Computed values

Calculations on (111) cleavage with N occupying interstitial sites on the fracture plane in cubic Ir (iridium) (Fm3̄m) (N coverage 3.91 atoms nm⁻² or 1 per 4 primitive 1×1 cells, no net cell charge, cleavage through a 2.22 Å interlayer gap) with PBEsol on rescaled r2SCAN geometries (remark: not checked against measurements) yield a change in the rigid work of separation per N atom (from the pure crystal's) of -2.02 eV, a peak traction (in rigid separation, estimated at r2SCAN's peak opening) of 39.9 GPa and a relative change in the peak traction (from the pure crystal's, estimated at r2SCAN's peak opening) of -10.9 %.